Calculated properties

tetragonal (P42/nmc) ZrO2 co-doped with Gd on 3.12% and Sc on 3.12% of the cation sites, with compensating vacancies on 1.56% of the O sites, 0 GPa, Zr30GdScO63 quasirandom supercell, single configuration by r2SCAN+rVV10 → effective coordination number around Gd 7.8, mean bond distance of Gd to its bonded neighbours 2.346 Å, effective coordination number around Zr 6.7, mean bond distance of Zr to its bonded neighbours 2.157 Å, effective coordination number around Sc 6.0, mean bond distance of Sc to its bonded neighbours 2.140 Å
HfO2 (polar orthorhombic Pca2₁) doped with Gd on 12.5% of the cation sublattice and charge-balanced by vacancies on 3.12% of O sites, (001) film, εxx = εyy = 0%, single SQS cell (Hf28Gd4O62) by r2SCAN+rVV10 → effective coordination number around Gd 6.8, mean bond distance of Gd to its bonded neighbours 2.317 Å, effective coordination number around Hf 6.5, mean bond distance of Hf to its bonded neighbours 2.125 Å, effective coordination number around O 3.3, mean bond distance of O to its bonded neighbours 2.138 Å
antipolar orthorhombic (Pbca) HfO2 with Gd on 12.5% of the cation sites and Nb on 12.5% of the cation sites, stress-free, one quasi-random Hf24Gd4Nb4O64 cell by r2SCAN+rVV10 → effective coordination number around Gd 6.8, mean bond distance of Gd to its bonded neighbours 2.283 Å, effective coordination number around Hf 6.8, mean bond distance of Hf to its bonded neighbours 2.137 Å, effective coordination number around Nb 6.5, mean bond distance of Nb to its bonded neighbours 2.047 Å
gadolinium-doped ZrO2, monoclinic P21/c polymorph, 6.25% cation-site substitution, 1.56% of O sites vacant as compensation, epitaxially strained to the (001) plane of the polar phase at -1% biaxial strain, in its own lowest-energy orientation, single Zr30Gd2O63 SQS by r2SCAN+rVV10 → effective coordination number around Gd 6.8, mean bond distance of Gd to its bonded neighbours 2.285 Å, effective coordination number around Zr 6.5, mean bond distance of Zr to its bonded neighbours 2.128 Å, effective coordination number around O 3.4, mean bond distance of O to its bonded neighbours 2.134 Å
t-ZrO2:Gd (P42/nmc) with 12.5% Gd on the cation sublattice and 3.12% charge-compensating V_O on the O sublattice, epitaxially strained to the (111) plane of the polar phase at 0% biaxial strain, in its own lowest-energy orientation, single Zr28Gd4O62 SQS by r2SCAN+rVV10 (remark: the tetragonal cell is distorted, and is tetragonal only on average) → effective coordination number around Gd 7.8, mean bond distance of Gd to its bonded neighbours 2.370 Å, effective coordination number around Zr 6.6, mean bond distance of Zr to its bonded neighbours 2.153 Å, effective coordination number around O 3.4, mean bond distance of O to its bonded neighbours 2.173 Å
antipolar Pbca ZrO2 co-doped with 6.25% Gd and 6.25% Ga on the cation sublattice and charge-compensated by 3.12% vacancies on the O sublattice, 0 GPa, Zr28Gd2Ga2O62 quasirandom supercell, single configuration by r2SCAN+rVV10 → effective coordination number around Gd 6.7, mean bond distance of Gd to its bonded neighbours 2.316 Å, effective coordination number around Zr 6.6, mean bond distance of Zr to its bonded neighbours 2.142 Å, effective coordination number around Ga 5.4, mean bond distance of Ga to its bonded neighbours 1.990 Å
P21/c ZrO2 co-doped with 12.5% Gd and 6.25% Si on the cation sublattice, charge-compensated by vacancies on 3.12% of O sites, 0 GPa, Zr26Gd4Si2O62 quasirandom supercell, single configuration by r2SCAN+rVV10 → effective coordination number around Gd 6.2, mean bond distance of Gd to its bonded neighbours 2.296 Å, effective coordination number around Zr 6.4, mean bond distance of Zr to its bonded neighbours 2.131 Å, effective coordination number around Si 4.0, mean bond distance of Si to its bonded neighbours 1.665 Å
HfO2 (polar orthorhombic Pca2₁) doped with Gd on 6.25% of the cation sublattice and charge-balanced by vacancies on 1.56% of O sites, (111) film, εxx = εyy = -1%, single SQS cell (Hf30Gd2O63) by r2SCAN+rVV10 → effective coordination number around Gd 6.4, mean bond distance of Gd to its bonded neighbours 2.282 Å, effective coordination number around Hf 6.7, mean bond distance of Hf to its bonded neighbours 2.123 Å, effective coordination number around O 3.4, mean bond distance of O to its bonded neighbours 2.127 Å
monoclinic (P21/c) Hf0.5Zr0.5O2 with Gd on 6.25% of the cation sites, Si on 3.12% of the cation sites and compensating vacancies on 1.56% of the O sites, stress-free, one quasi-random Zr15Hf14Gd2SiO63 cell by r2SCAN+rVV10 → effective coordination number around Gd 6.5, mean bond distance of Gd to its bonded neighbours 2.283 Å, effective coordination number around Hf 6.5, mean bond distance of Hf to its bonded neighbours 2.120 Å, effective coordination number around Zr 6.5, mean bond distance of Zr to its bonded neighbours 2.133 Å
antipolar o-HfO2 (Pbca) with 6.25% Gd cation substitution compensated by 1.56% vacancies on the O sublattice, 0 GPa, Hf30Gd2O63 quasirandom supercell, single configuration by r2SCAN+rVV10 → effective coordination number around Gd 6.9, mean bond distance of Gd to its bonded neighbours 2.314 Å, effective coordination number around Hf 6.7, mean bond distance of Hf to its bonded neighbours 2.128 Å, effective coordination number around O 3.4, mean bond distance of O to its bonded neighbours 2.133 Å
orthorhombic Pca2_1 Hf0.5Zr0.5O2 with Gd and Ce on 6.25% and 3.12% of the cation sites and compensating V_O on 1.56% of the O sites, 0 GPa, Zr15Hf14Gd2CeO63 quasirandom supercell, single configuration by r2SCAN+rVV10 → effective coordination number around Gd 6.9, mean bond distance of Gd to its bonded neighbours 2.312 Å, effective coordination number around Hf 6.7, mean bond distance of Hf to its bonded neighbours 2.131 Å, effective coordination number around Zr 6.6, mean bond distance of Zr to its bonded neighbours 2.144 Å
polar o-Hf0.5Zr0.5O2 co-doped on the cation sublattice with Gd (3.12%) and Ta (3.12%), 0 GPa, Hf15Zr15GdTaO64 quasirandom supercell, single configuration by r2SCAN+rVV10 → effective coordination number around Gd 6.8, mean bond distance of Gd to its bonded neighbours 2.286 Å, effective coordination number around Hf 6.8, mean bond distance of Hf to its bonded neighbours 2.134 Å, effective coordination number around Zr 6.7, mean bond distance of Zr to its bonded neighbours 2.145 Å